First-principles data

formula	space group	system	functional	remark	result
bare (10-10)-oriented AlN surface	-	ordered monolayer of the phosphonic acid C12H24F3O3P (R-PO(OH)2 → RPO3H* + H*, R = 12,12,12-trifluorododecyl, H* on a surface anion), surface density 2.59 molecules per nm², 2 in each cell	optB88-vdW on rev-vdW-DF2 geometries	this kind of calculation missed its lab check; such changes were mostly too negative; protons moved, so the layer isn't quite the equation's product	work function shift relative to the uncoated surface, from the vacuum potential step in the absence of band bending 1.49 eV
Ge₄Se₃S	P-1	scandium incorporated on the germanium sublattice (Sc_Ge), ordered alloy, Wyckoff position 2i, coordination 1 S + 2 Se, d_avg = 2.53 Å, Δμ = 0 relative to the pure elements	r2SCAN+rVV10 with HSE06 band edges	not checked against measurements	defect formation energy E^f for a mid-gap Fermi level -2.92 eV; most stable charge state with the Fermi level at midgap 1 e
a-InGaZnO₄ (6.9 OH/nm²)	-	band of the Ga-O stretch of OH bonded to Ga (the higher in wavenumber of 2 such; one mode per cell) at the reacting site after the step O-ZrCl3* + H2O → O-ZrCl2(OH)* + HCl (earlier: ZrCl4 binds at O-H and loses Cl as HCl), computational cell 1.2 nm² in area	r2SCAN+rVV10	one small patch, and a learned potential made the glass; other bonds also changed, which the equation doesn't show; the product may have lower forms	mean length of the bonds involved in the stretch 1.793 Å; Cartesian IFC between the bonded atoms in the bond direction 19.4 eV/Å²
H2O2 adsorbed on Co(0001)	-	-	optB88-vdW//rev-vdW-DF2	the same calculation in rev-vdW-DF2 missed its lab check; some starts fell apart, so it may be short-lived	adsorption energy E_ads (negative = bound) -0.60 eV; energy of formation from H₂O(g) and H₂(g) 2.80 eV
SiC	P6₃mc	WZ, [2-1-10] tension, other σ_ij = 0	RPBE	-	tensile Cauchy stress σ at a strain of 30% 55.4 GPa; tensile Cauchy stress σ at a strain of 32.5% 54.8 GPa; tensile Cauchy stress σ at a strain of 35% 53.7 GPa
amorphous oxide of In and Ga in the atomic ratio 2:1	-	O atom (bonded to 1 In and 2 Ga; 2.56 Å from the defect) at interstitial H (charge -1; as H on metal; nearest metals Ga at 1.6 Å, In at 2.1 Å, Ga at 3.0 Å, Ga at 3.1 Å and Ga at 3.4 Å)	r2SCAN	such values missed their lab check; a learned potential made the glass; usually not the lowest form at this charge	¹⁷O NMR quadrupolar coupling parameter C_Q 4.59 MHz; quadrupolar asymmetry parameter η_Q 0.80
perovskite SrTiO3 with 2 Na for Sr and 2 Ta for Ti in 8 formula units	-	one quasi-random cell, stress-free, space group Cm, pseudocubic axes a ≤ b ≤ c	PBEsol	not checked against measurements	unit-cell edge length a 3.898 Å; lattice constant b 3.907 Å; lattice parameter c 3.907 Å; volume per formula unit 59.50 Å3; ⟨B–X–B⟩ angle (B = octahedral cation, X = bridging anion) 167.0 °; maximum absolute deviation of the lattice angles α, β, γ from 90° 0.1 °
bare Ir(111) surface	-	ordered monolayer of the phosphonic acid C12H27O3P (R-PO(OH)2 → RPO3* + H2, R = dodecyl), surface density 4.49 molecules per nm², 2 in each cell	rev-vdW-DF2	this kind of calculation missed its lab check; such changes were mostly too negative	work function change upon coating -1.85 eV
HCOOH(ads) → HCOO(ads) + H(ads) on acetylacetonate-covered Mo(110) (2.3 ligands/nm²)	-	1.75 nm² cell, acac: acetylacetonate	harmonic transition-state theory on RPBE//rev-vdW-DF2	the layer has a lower arrangement that the search missed; any barrier to entering the layer is left out	log10(reaction probability per collision from the gas) at 300 °C, site blocking by the layer ignored -9.0
silicon nitride wet-etch step in which water, aided by NH₃, cleaves the Si-N bond of the model cluster Si(NH₂)(OH)₂-N(SiH₃)₂ in aqueous solution	-	plus 3 explicit H2O, etchant conc. 1 M, proceeding associatively	ωB97M-V/SMD//B3LYP-D4	this method missed its lab check	relative Gibbs energy of the pre-reactive complex (25 °C, separated reactants as zero) 17.3 kJ/mol; ΔG at 25 °C from the separated reactants to the first transition state (Si–O bond formation with hydrogen transfer) 57.3 kJ/mol; Gibbs free energy of the first intermediate (adduct) relative to the separated reactants at 25 °C 51.0 kJ/mol; free energy of the hydrogen-transfer transition state TS2 with respect to the isolated reactants at 25 °C 68.0 kJ/mol; second-intermediate free energy referenced to the free reactants (adduct, 25 °C) 8.8 kJ/mol; Int3 adduct free energy vs. free reactants (25 °C) 64.2 kJ/mol
interstitial H in amorphous In-Zn oxide (In:Zn = 1:2)	-	156-atom sample no. 7	DD-PBE0 + transition-state theory with r2SCAN prefactors	a learned potential made the glass; the activation energy is too high, to judge by measurements; corrected for the glass's own relaxation	log10 diffusion coefficient (cm²/s) of the defect with charge +1 at T = 100 °C -15.4; log10 diffusion coefficient (cm²/s) of the defect with charge +1 at T = 200 °C -12.5; log10 diffusion coefficient (cm²/s) of the defect with charge +1 at T = 300 °C -10.6; log10 diffusion coefficient (cm²/s) of the defect with charge +1 at T = 400 °C -9.2
H-covered Si(111) with one H adsorbed on each first-layer Si atom	-	recoil ejection of H from the surface, outermost H atom held by 1 H-Si bond to the surface, recoil direction 50° from the outward normal with random open azimuth, 1.15 nm² cell, 0 K	r2SCAN	-	H–Si distance (bond to the surface, before recoil) 1.50 Å; pre-recoil Bader charge Q_B of the H that receives the kick -0.61 e
amorphous phase of In-Ga-Zn-O with 1:1:2 cation stoichiometry	-	O atom (bonded to 1 In, 1 Ga and 2 Zn; 3.09 Å from the defect) at an O vacancy (charge 0; the missing O was bonded to 2 In and 2 Zn; nearest metals Zn at 1.6 Å, In at 1.9 Å, In at 2.4 Å, Zn at 2.6 Å and Ga at 3.3 Å)	r2SCAN	such values missed their lab check; a learned potential made the glass	¹⁷O NMR quadrupolar coupling parameter C_Q -1.83 MHz; quadrupolar asymmetry parameter η_Q 0.67
rutile SnO₂	-	magnesium incorporated on the tin sublattice (Mg_Sn), q = -1, spin 1/2, defects at 1×10²⁶ m⁻³, phonon-electron scattering omitted, mean over crystal directions	HSE06 (partly with r2SCAN force constants) + T-matrix and Boltzmann transport	the same calculation in r2SCAN missed its lab check on dopants that give free carriers; leaves out scattering by the defect's spin or reorientation; the change in the bonds probably reaches beyond the atoms calculated	phonon thermal conductivity at 300 K with the defect's mass mismatch but unchanged force constants 41.2 W/(m K)
rutile GeO₂	-	arsenic incorporated on the germanium sublattice complexed with silicon incorporated on the germanium sublattice (As_Ge–Si_Ge), energetically preferred configuration in each charge state	DD-r2SCAN	not checked against measurements	relaxation volume (charge state +1, electron reservoir at the VBM) -5.2 Å3; relaxation volume ΔV_rel of the +1 charge state, Fermi energy at the conduction band edge 3.2 Å3; strain derivative of the defect formation energy, dE_f/dε, for biaxial tension in the (001) plane, q = +1, E_F at the VBM 77 meV/%; linear coefficient of E_f(ε) for uniaxial stress in the [100] direction, ε > 0 in tension, charge state +1, ε_F at the VBM 20 meV/%
SiMe3Cl adsorbed on bare β-Si3N4(10-10)	-	associative (non-dissociative) adsorption at 0.76 nm⁻²	r2SCAN+rVV10	not checked against measurements; at best metastable, as a reacted form is lower in r2SCAN+rVV10	adsorption energy (negative if bound) -1.43 eV
theta-Al₂O₃	-	nitrogen interstitial (Nᵢ), in the lowest-energy configuration along its migration path	HSE06	a rival form or path lies close; not checked against measurements	minimum principal component of the elastic dipole tensor, charge state -3, Fermi level at the valence band maximum (positive for expansion) 9.8 eV; middle of the three eigenvalues of the elastic dipole P, charge state q = -3, Fermi level pinned at the VBM, P > 0 for expansion 26.3 eV; largest eigenvalue of the defect force-dipole tensor at charge -3, with the Fermi level at the valence band edge (positive when the defect expands the lattice) 28.2 eV
amorphous oxide of Ga and Zn in the atomic ratio 1:2	-	O atom (bonded to 4 Zn; 3.13 Å from the defect) at an O vacancy (charge +2; the missing O was bonded to 1 Ga and 2 Zn; nearest metals Zn at 2.0 Å, Ga at 2.0 Å, Zn at 2.2 Å, Ga at 3.2 Å and Zn at 3.2 Å)	HSE06 on r2SCAN geometries	such values missed their lab check; a learned potential made the glass; includes a lasting rearrangement of the glass	¹⁷O NMR quadrupolar coupling parameter C_Q 3.26 MHz
the gas-phase dissociative electron attachment e⁻ + VHEt3 → VEt3⁻ (rearranged) + H	-	-	B2GP-PLYP-D3(BJ)//ωB97X-D3(BJ)	not checked against measurements	0 K thermochemical threshold energy 1.48 eV
diamond-cubic Ge	Fd-3m	interstitial Ti, at the measured lattice, charge +1, spin 3/2, about Td symmetry, nucleus: Ti with 10 Ge at 2.57 to 2.88 Å, part of the defect and with the most spin	r2SCAN on HSE06 geometries	not checked against measurements	e²qQ/h of ⁴⁷Ti 0.00 MHz
diamond (C)	-	substitutional cadmium atom (Cd_C), charge +1, spin 3/2, about Td symmetry, nucleus: C with 4 C at 1.54 to 1.56 Å, 2.55 Å from the atom with the most spin, mean of 12 alike	HSE06	-	¹³C hyperfine tensor eigenvalue with the smallest absolute value 2.11 MHz; intermediate-magnitude principal value of the ¹³C hyperfine tensor 3.18 MHz; A(¹³C) principal value (largest in magnitude) 3.36 MHz; core spin-polarisation contribution to the ¹³C Fermi contact term -0.64 MHz
monoclinic (P21/c) ZrO2 with In on 6.25% of the cation sites and compensating vacancies on 1.56% of the O sites	-	clamped to the polar phase's (001) plane at 0% biaxial strain, in its own lowest orientation, one quasi-random Zr30In2O63 cell	r2SCAN	not checked against measurements	energy difference from the polar Pca2_1 film, E − E_film(Pca2_1) -40.7 meV per formula unit
short-circuited MIM structure (insulator: wurtzite AlN(0001), electrodes: WSi₂(110))	-	8 cation planes thick, tetragonal WSi2 strained to fit the film, abrupt single-domain model, polarized from bottom to top, with one N vacancy in the outermost layer at the bottom interface, one per 75 Å², neutral cell, planes counted from the interface that the polarization points away from	r2SCAN+rVV10	not checked against measurements; an electrode reconstructed	shift of the local bands in cation layer 7 caused by the defect, measured from the Fermi energy -0.04 eV; shift of the local bands in cation layer 8 caused by the defect, measured from the Fermi energy -0.01 eV
zinc-blende GaAs	F-43m	B on Ga's site next to interstitial H, charge 0, spin 1/2, about C3v symmetry, nucleus: As with 1 H at 2.02 Å and 3 Ga at 2.42 to 2.43 Å, with the most spin	HSE06	-	⁷⁵As nuclear quadrupole coupling constant 102 MHz; electric field gradient asymmetry parameter 0.00; integrated spin magnetization in the atom's Voronoi volume 0.530 electrons; N_s↑ − N_s↓ in the atom's PAW sphere 0.016 electrons; integrated p spin density inside the atomic PAW sphere 0.309 electrons; atomic d spin population ρ_d (PAW sphere) -0.001 electrons
amorphous oxide of In and Zn in the atomic ratio 1:3	-	Zn atom (bonded to 4 O; 3.43 Å from the defect) at an O vacancy (charge 0; the missing O was bonded to 2 In and 1 Zn; nearest metals In at 2.0 Å, In at 2.1 Å, Zn at 2.6 Å, Zn at 2.8 Å and Zn at 3.4 Å)	r2SCAN	not checked against measurements; a learned potential made the glass; it may ionize in a larger cell; with the core hole its sign may differ	initial-state Zn 1s core-level binding energy shift relative to the Zn average in the defect-free film -0.08 eV; initial-state chemical shift of the Zn 1s XPS binding energy from the same atom's defect-free value 0.08 eV
(0001)-oriented hexagonal La₂O₃ with a hydroxylated surface carrying 10.0 OH sites per nm²	-	surface O atom (bonded to O and 3 La; 2.7 Å below the adsorbate-free surface's top heavy atom) beside reacted F2 (split into 2 × F (on La)), areal coverage of 0.83 per square nanometer	HSE06 ΔSCF on r2SCAN+rVV10 geometries	its lab check passed, but had no case like this; one of several forms of this termination; the surface is metastable, as it has a lower form; other products may be lower; a little less sure, as it converged slowly	binding energy E_b of the oxygen 1s level with respect to the vacuum level of the surface without adsorbates (calibrated to one measured line) 535.05 eV
MgZn₇Se₈	F-43m	gold incorporated on the magnesium sublattice (Au_Mg), ordered alloy	r2SCAN	the spin is unsure	number of unpaired electrons (q = +1) 2; number of unpaired electrons (q = 0) 1; number of unpaired electrons (q = -1) 0.0; m_loc(Au), q = +1, PAW-sphere projection 0.35 μB
protolytic elimination of HCl from WCl₄I + HI to form WCl₃I₂ in the gas phase	-	-	PBE0-D3(BJ)//ωB97X-D3(BJ)	the same calculation in ωB97M-V missed its lab check on activation energies; strong spin-orbit coupling is left out	ΔH‡ (298 K, doublet path, vs. separated reactants) 2.8 kJ/mol
amorphous In-Ga oxide (In:Ga = 3:1)	-	O atom (neighbours In at 2.07 Å (which has 4 O), Ga at 2.11 Å (6 O), In at 2.17 Å (6 O), In at 2.21 Å (5 O)), defect-free, quenched sample 7, 1 eV broadening, energy scale calibrated to ZnO's measured peak	r2SCAN with half a core hole	not checked against measurements; a learned potential made the glass	O K-edge absorption intensity at the top of peak 1 of 3 (as a cross section) 0.96 Mb; maximum cross-section σ_max of O K-edge absorption peak 2 of 3 1.12 Mb; photoabsorption cross-section σ at the 3rd of 3 O K-edge peaks 0.91 Mb
CF₂ on clean monoclinic ZrO₂(001)	-	coverage 0.93 per nm², reacted: split into CF (on O and Zr) and F (on Zr), 1 C-F bond opened	rev-vdW-DF2//r2SCAN+rVV10	not checked against measurements; the surface is metastable, as it has a lower form; other products may be lower	reactive adsorption energy relative to the gas-phase molecule (negative = exothermic) -4.01 eV
α-CaF₂	-	yttrium incorporated on the calcium sublattice complexed with a native fluorine interstitial (Y_Ca–Fᵢ), energetically preferred configuration in each charge state	DD-r2SCAN	the supercell may bias an open shell's anisotropy; not checked against measurements	minimum principal component of the elastic dipole tensor, charge state +1, Fermi level at the valence band maximum (positive for expansion) 1.2 eV; middle of the three eigenvalues of the elastic dipole P, charge state q = +1, Fermi level pinned at the VBM, P > 0 for expansion 4.8 eV; largest eigenvalue of the defect force-dipole tensor at charge +1, with the Fermi level at the valence band edge (positive when the defect expands the lattice) 4.9 eV
adsorbate-free β-Ga₂O₃(010)	-	Si atom (in SiH3; bonded to 3 H, and to O of the surface) of reacted SiH4 (split into SiH3 (on O) and H (on Ga)), areal coverage of 0.73 per square nanometer	r2SCAN ΔSCF on r2SCAN+rVV10 geometries	not checked against measurements; the surface is metastable, as it has a lower form; other products may be lower	XPS chemical shift of Si 2p3/2 vs. Si bonded to 4 H in SiH₄(g) 0.03 eV; initial-state component of the Si 2p3/2 binding energy shift with respect to Si coordinated by 4 H atoms in gaseous SiH₄ 1.49 eV; Si 2p3/2 final-state shift (screening part only) vs. Si bonded to 4 H in SiH₄(g) -1.46 eV